DFT results

Formula	Space group	Theory	Result
monoclinic Mn1 Ni1 Se4	P2/m	r²SCAN+rVV10	3d orbital population per Ni atom (occupied states) 8.6; E_F-referenced center of mass of the occupied Ni 3d partial DOS -2.90 eV; 3d orbital population per Mn atom (occupied states) 5.3; E_F-referenced center of mass of the occupied Mn 3d partial DOS -3.57 eV; 4p orbital population per Se atom (occupied states) 4.4; E_F-referenced center of mass of the occupied Se 4p partial DOS -3.37 eV
skutterudite rhodium triphosphide	-	DFT (r2SCAN)	4d orbital population per Rh atom (occupied states) 8.1; E_F-referenced center of mass of the occupied Rh 4d partial DOS -4.44 eV; 3p orbital population per P atom (occupied states) 3.4; E_F-referenced center of mass of the occupied P 3p partial DOS -5.17 eV
Cs2KInAs2	Ibam	r²SCAN+rVV10	5p orbital population per Cs atom (occupied states) 5.9; centroid of the occupied Cs 5p PDOS (E_VBM = 0) -9.54 eV; 3p orbital population per K atom (occupied states) 6.0; centroid of the occupied K 3p PDOS (E_VBM = 0) -14.49 eV; 5s orbital population per In atom (occupied states) 1.1; centroid of the occupied In 5s PDOS (E_VBM = 0) -5.12 eV
orthorhombic holmium orthoaluminate	-	DFT (r2SCAN)	5d orbital population per Ho atom (occupied states) 1.2; centroid of the occupied Ho 5d PDOS (E_VBM = 0) -2.66 eV; 3p orbital population per Al atom (occupied states) 0.7; centroid of the occupied Al 3p PDOS (E_VBM = 0) -3.72 eV; 2p orbital population per O atom (occupied states) 5.1; centroid of the occupied O 2p PDOS (E_VBM = 0) -2.09 eV
orthorhombic Au2 In5 Sr1	Immm	DFT (r2SCAN)	5d orbital population per Au atom (occupied states) 9.6; E_F-referenced center of mass of the occupied Au 5d partial DOS -5.24 eV; 5s orbital population per In atom (occupied states) 1.2; E_F-referenced center of mass of the occupied In 5s partial DOS -5.63 eV; 5p orbital population per In atom (occupied states) 2.2; E_F-referenced center of mass of the occupied In 5p partial DOS -3.54 eV
tetragonal Ag2 Al2 In1	P4/mbm	DFT (r2SCAN)	3p orbital population per Al atom (occupied states) 2.4; E_F-referenced center of mass of the occupied Al 3p partial DOS -3.83 eV
monoclinic Ge3 Ru1 Y3	C2/m	DFT (r2SCAN)	4p orbital population per Ge atom (occupied states) 2.9; E_F-referenced center of mass of the occupied Ge 4p partial DOS -2.77 eV
monoclinic As1 Hf4 Ni2 Sb1	Pm	DFT (r2SCAN)	5p orbital population per Sb atom (occupied states) 3.7; E_F-referenced center of mass of the occupied Sb 5p partial DOS -4.11 eV; 4s orbital population per As atom (occupied states) 1.5; E_F-referenced center of mass of the occupied As 4s partial DOS -12.39 eV; 4p orbital population per As atom (occupied states) 3.8; E_F-referenced center of mass of the occupied As 4p partial DOS -4.49 eV
LaPd4Sn12	Im-3	DFT (r2SCAN)	5s orbital population per Sn atom (occupied states) 1.5; E_F-referenced center of mass of the occupied Sn 5s partial DOS -7.06 eV; 5p orbital population per Sn atom (occupied states) 2.5; E_F-referenced center of mass of the occupied Sn 5p partial DOS -2.79 eV
hexagonal Cu1 In1 N2 Ti4	P6̄m2	DFT (r2SCAN)	5p orbital population per In atom (occupied states) 2.3; E_F-referenced center of mass of the occupied In 5p partial DOS -3.32 eV; 2p orbital population per N atom (occupied states) 4.1; E_F-referenced center of mass of the occupied N 2p partial DOS -5.56 eV
orthorhombic Au1 C1 Y3	Pnma	DFT (r2SCAN)	4d orbital population per Y atom (occupied states) 2.0; 5d orbital population per Au atom (occupied states) 9.5; E_F-referenced center of mass of the occupied Au 5d partial DOS -4.86 eV; 2p orbital population per C atom (occupied states) 3.4; E_F-referenced center of mass of the occupied C 2p partial DOS -1.78 eV
tetragonal Ag3 Pd4 Sn1	I4/mmm	DFT (r2SCAN)	4d orbital population per Pd atom (occupied states) 9.5; E_F-referenced center of mass of the occupied Pd 4d partial DOS -2.67 eV; 4d orbital population per Ag atom (occupied states) 9.8; E_F-referenced center of mass of the occupied Ag 4d partial DOS -4.51 eV; 5s orbital population per Sn atom (occupied states) 1.4; E_F-referenced center of mass of the occupied Sn 5s partial DOS -8.13 eV
tetragonal ordered In₀.₅Ga₀.₅As	I4̄2d	r²SCAN+rVV10	4s orbital population per As atom (occupied states) 1.5; centroid of the occupied As 4s PDOS (E_VBM = 0) -10.82 eV; 4p orbital population per As atom (occupied states) 3.7; centroid of the occupied As 4p PDOS (E_VBM = 0) -2.81 eV
trigonal CGSe (CuGaSe₂)	P3m1	DFT (r2SCAN)	3d orbital population per Cu atom (occupied states) 9.8; E_F-referenced center of mass of the occupied Cu 3d partial DOS -2.37 eV; 4s orbital population per Ga atom (occupied states) 1.1; E_F-referenced center of mass of the occupied Ga 4s partial DOS -8.29 eV; 4p orbital population per Ga atom (occupied states) 1.6; 4p orbital population per Se atom (occupied states) 4.6
monoclinic ordered IrGe₀.₅Si₀.₅	P2₁/c	DFT (r2SCAN)	3p orbital population per Si atom (occupied states) 2.7; E_F-referenced center of mass of the occupied Si 3p partial DOS -4.66 eV
tetragonal As1 Ba1 Rh2 Sn1	I4mm	DFT (r2SCAN)	5p orbital population per Ba atom (occupied states) 6.0; E_F-referenced center of mass of the occupied Ba 5p partial DOS -14.34 eV; 4d orbital population per Rh atom (occupied states) 8.4; E_F-referenced center of mass of the occupied Rh 4d partial DOS -2.93 eV; 5s orbital population per Sn atom (occupied states) 1.6; E_F-referenced center of mass of the occupied Sn 5s partial DOS -7.74 eV